| Compound | System | Method | Remark | Vacancy-mediated migration barrier of substitutional Ni on Rh sites along [-101], as an Ni–vacancy pair [eV] | Vacancy-mediated migration barrier of substitutional Ni on Rh sites along [1-21], as an Ni–vacancy pair [eV] | Diffusion barrier of the Ni interstitial or interstitialcy along [-101] [eV] | Diffusion barrier of the Ni interstitial or interstitialcy along [1-21] [eV] |
|---|---|---|---|---|---|---|---|
| Ni diffusion along the coincidence interface of Rh(111) with β-Si3N4(0001) | matched at 25:3 surface cells, rotated by 30°, Si3N4 strained by 2% and 2% | RPBE | the same calculation in r2SCAN missed its lab check; an idealized interface | 1.80 | 1.80 | 1.84 | 1.84 |